Compound; Symmetry; Case; Method; Relaxation volume Ω_rel of an interstitial iodine atom [Å^3]; M_tot(host cell + one I atom) − M_tot(host cell) [Bohr magnetons]
Ga₂SiTe; #122; I interstitial; r2SCAN+rVV10; 38.0; 0.94